rhombohedral Y4PSe2 (R-3m) was studied in r2SCAN+rVV10, where its (ρλ)_max (worst transport axis) equals 83.4 ×10⁻¹⁶ Ω m².
Within r2SCAN meta-GGA, tetragonal La2Ir4GaAs3 (P-4m2) is found to have a (ρλ)_max (worst transport axis) of 29.1 ×10⁻¹⁶ Ω m².
hexagonal UReB3 (P63/mmc) was studied in r2SCAN meta-GGA, where its (ρλ)_max (worst transport axis) equals 34.4 ×10⁻¹⁶ Ω m².
hexagonal La3NiGa5 (P-62m) was studied in r2SCAN meta-GGA, where its (ρλ)_max (worst transport axis) equals 30.5 ×10⁻¹⁶ Ω m².
Within r2SCAN meta-GGA, WRuRhPt (Pmmm) is found to have a (ρλ)_max (worst transport axis) of 8.74 ×10⁻¹⁶ Ω m².
Within r2SCAN meta-GGA, orthorhombic CrCo6Ga5 (Cmmm) is found to have a (ρλ)_max (worst transport axis) of 34.6 ×10⁻¹⁶ Ω m².
PdSn4S3 (Pm) was studied in r2SCAN+rVV10, where its (ρλ)_max (worst transport axis) equals 383 ×10⁻¹⁶ Ω m².
trigonal Ho7Co6Sn23 (P-3m1) was studied in r2SCAN meta-GGA, where its (ρλ)_max (worst transport axis) equals 60.3 ×10⁻¹⁶ Ω m².
Within r2SCAN meta-GGA, rhombohedral BaAgAu4In2 (R-3m) is found to have a (ρλ)_max (worst transport axis) of 57.3 ×10⁻¹⁶ Ω m².
YPd5Sn2 (Immm) was studied in r2SCAN meta-GGA, where its (ρλ)_max (worst transport axis) equals 29.4 ×10⁻¹⁶ Ω m².
tetragonal In2Bi (I4/mmm) was studied in r2SCAN+rVV10, where its (ρλ)_max (worst transport axis) equals 9.40 ×10⁻¹⁶ Ω m².
monoclinic SrP2 (P21/m) was studied in r2SCAN meta-GGA, where its (ρλ)_max (worst transport axis) equals 75.4 ×10⁻¹⁶ Ω m².
Within r2SCAN meta-GGA, orthorhombic MgNi3In2 (Cmmm) is found to have a (ρλ)_max (worst transport axis) of 9.59 ×10⁻¹⁶ Ω m².
monoclinic In2Ga2Sn (C2/m) was studied in r2SCAN meta-GGA, where its (ρλ)_max (worst transport axis) equals 20.1 ×10⁻¹⁶ Ω m².
MgCu4Zn2 (I4/mmm) was studied in r2SCAN meta-GGA, where its (ρλ)_max (worst transport axis) equals 10.0 ×10⁻¹⁶ Ω m².
Within r2SCAN meta-GGA, triclinic Pd8Au2S (P-1) is found to have a (ρλ)_max (worst transport axis) of 17.6 ×10⁻¹⁶ Ω m².